Computed values

At the hybrid DFT (HSE06) level, a neutral vacant C site (next to 6 Ti) in trigonal HfTi2C2N in P3m1, trigonal (pure-element reservoirs, 54-atom supercell) (remark: doubtful: it includes the strain energy of another functional's geometry) shows a formation enthalpy of 1.21 eV. At the r²SCAN+D4 level, a neutral vacant Al site in CrVO4-type aluminium phosphate (pure-element reservoirs, 48-atom supercell) shows a formation enthalpy of 12.94 eV. At the DFT (r2SCAN) level, a neutral vacant Lu site in rhombohedral KLuO2 in R-3m, rhombohedral (pure-element reservoirs, 28-atom supercell) shows a formation enthalpy of 13.20 eV. According to MACE-MPA-0 (machine-learned potential), a neutral H interstitial in orthorhombic Ti2NbRuAl4 in Pmmm, orthorhombic (pure-element reservoirs, 32-atom supercell) has a formation enthalpy of 0.00 eV. According to PET-OMat-S (machine-learned potential), a neutral vacant Fe site in cubic TiVFeCo in F-43m, cubic (pure-element reservoirs, 32-atom supercell) has a formation enthalpy of 1.29 eV. At the r²SCAN+D3(BJ)-ATM level, a neutral vacant Rb site in orthorhombic Rb2PdF3Br in Amm2, orthorhombic (pure-element reservoirs, 28-atom supercell) shows a formation enthalpy of 4.86 eV. According to DFT (LDA), a neutral vacant Zn site in hexagonal Sc3Cu2Zn3 in P-62m, hexagonal (pure-element reservoirs, 24-atom supercell) (remark: doubtful: it includes the strain energy of another functional's geometry) has a formation enthalpy of 1.62 eV. At the DFT (r2SCAN) level, a neutral vacant Pt site in tetragonal ZrIrPt2 in P4/mmm, tetragonal (pure-element reservoirs, 32-atom supercell) shows a formation enthalpy of 2.51 eV. At the DFT (r2SCAN) level, a neutral Sr vacancy in SrCaPI in R3m (28-atom cell, from the pure elements) shows a formation enthalpy of 5.02 eV. At the BEEF-vdW level, a neutral vacant C site (next to 5 Hf and 1 Zr) in tetragonal Hf3ZrC4 in P4/mmm, tetragonal (pure-element reservoirs, 32-atom supercell) (remark: doubtful: it includes the strain energy of another functional's geometry) shows a formation enthalpy of 1.50 eV. At the DFT (r2SCAN) level, a neutral vacant Al site in orthorhombic Ga3AlSb4 in Amm2, orthorhombic (pure-element reservoirs, 32-atom supercell) (remark: doubtful: it includes the strain energy of another functional's geometry) shows a formation enthalpy of 2.54 eV. According to vdW-DF2, a neutral vacant Al site (site 1 of 2) in rhombohedral Sr3Al2Hf3O12 in R3, rhombohedral (pure-element reservoirs, 40-atom supercell) (remark: doubtful: it includes the strain energy of another functional's geometry) has a formation enthalpy of 11.49 eV. At the hybrid DFT (HSE06) level, a neutral vacant S site (next to 3 Cd and 1 Mg) in trigonal Mg2Cd4S3Se3 in P3m1, trigonal (pure-element reservoirs, 36-atom supercell) shows a formation enthalpy of 3.50 eV. At the hybrid DFT (HSE06) level, a neutral vacant Nb site (site 3 of 3) in hexagonal ZrNb5N6 in P-6m2, hexagonal (pure-element reservoirs, 48-atom supercell) (remark: doubtful: it includes the strain energy of another functional's geometry) shows a formation enthalpy of 3.08 eV. According to DFT (r2SCAN), a neutral Li interstitial in monoclinic MgHfTi2O7 in C2, monoclinic (pure-element reservoirs, 33-atom supercell) has a formation enthalpy of -0.70 eV. According to hybrid DFT (HSE06), a neutral Cu interstitial in tetragonal gallium(III) nitride in P4_2/mnm, tetragonal (32-atom supercell, Ga-rich conditions) (remark: doubtful: it includes the strain energy of another functional's geometry) has a formation enthalpy of 5.09 eV. At the PET-OMAD-S (machine-learned potential) level, neutral antisite W on the Ta sublattice (6-fold site) in triclinic TaWS3Te in P1, triclinic (pure-element reservoirs, 24-atom supercell) (remark: doubtful: it includes the strain energy of another functional's geometry) shows a formation enthalpy of 0.96 eV. According to r²SCAN+rVV10, a neutral Ta vacancy (site 3 of 3) in Ta3WS7Se in Cm (36-atom cell, from the pure elements) has a formation enthalpy of 6.03 eV. According to N12, a neutral vacant Cl site in triclinic Ba2NiTe4O10Cl2 in P-1, triclinic (pure-element reservoirs, 38-atom supercell) (remark: doubtful: it includes the strain energy of another functional's geometry) has a formation enthalpy of 2.17 eV. At the hybrid DFT (HSE06) level, a neutral vacant Te site (site 1 of 3) in monoclinic Pb7S3SeTe3 in Cm, monoclinic (pure-element reservoirs, 42-atom supercell) (remark: doubtful: it includes the strain energy of another functional's geometry) shows a formation enthalpy of 2.11 eV. According to PET-OMat-S (machine-learned potential), a neutral vacant N site (site 2 of 6) in monoclinic Ga3Al4BN8 in Cm, monoclinic (pure-element reservoirs, 48-atom supercell) has a formation enthalpy of 2.77 eV. According to BEEF-vdW, neutral antisite Te on the Os sublattice in monoclinic RuOsTe4 in P2/m, monoclinic (pure-element reservoirs, 24-atom supercell) (remark: doubtful: it includes the strain energy of another functional's geometry) has a formation enthalpy of 4.26 eV. According to rev-vdW-DF2, a neutral N interstitial in tetragonal Pd5CdP in P4/mmm, tetragonal (pure-element reservoirs, 28-atom supercell) (remark: doubtful: it includes the strain energy of another functional's geometry) has a formation enthalpy of 2.22 eV. At the DFT (r2SCAN) level, a neutral Sn interstitial in cubic Cd6SnO8 in Fm-3m, cubic (pure-element reservoirs, 30-atom supercell) shows a formation enthalpy of 2.13 eV. According to DFT (r2SCAN), a neutral vacant F site (next to 1 H and 1 Mn) in monoclinic K2H2MnOF5 in P2_1/m, monoclinic (pure-element reservoirs, 44-atom supercell) (remark: not the ground state) has a formation enthalpy of 4.12 eV. According to hybrid DFT (HSE06), neutral antisite Al on the Ga sublattice in monoclinic Fe6Ga2Al in C2/m, monoclinic (pure-element reservoirs, 27-atom supercell) (remark: doubtful: it includes the strain energy of another functional's geometry) has a formation enthalpy of -0.23 eV. According to MS-PBEl, a neutral Na vacancy in NaLuRuH6 in F-43m (36-atom cell, from the pure elements) has a formation enthalpy of 3.52 eV. According to BLYP+D3, a neutral Te vacancy (next to 2 Cd and 2 Zn) in Cd3ZnSe2Te2 in Pmm2 (32-atom cell, from the pure elements) (remark: doubtful: it includes the strain energy of another functional's geometry) has a formation enthalpy of 2.71 eV. At the hybrid DFT (HSE06) level, a neutral vacant K site in rhombohedral KTO in R-3, rhombohedral (pure-element reservoirs, 40-atom supercell) (remark: doubtful: it includes the strain energy of another functional's geometry) shows a formation enthalpy of 5.46 eV. At the DFT-PBEsol level, a neutral Hf interstitial in Hf6FeGe2 in P31m (27-atom cell, from the pure elements) shows a formation enthalpy of 3.58 eV. According to DFT (r2SCAN), a neutral vacant Ni site (site 3 of 3) in rhombohedral PdNi3Se6 in R3, rhombohedral (pure-element reservoirs, 30-atom supercell) has a formation enthalpy of 1.31 eV. According to PET-OMat-S (machine-learned potential), a neutral vacant Cd site in rhombohedral CdIn2GeO6 in R3, rhombohedral (pure-element reservoirs, 40-atom supercell) has a formation enthalpy of 4.44 eV.